{"compound": "MgBaSbH", "space_group": "P3m1", "method": "r²SCAN+rVV10", "net magnetic moment μ [μB per atom]": 0.0}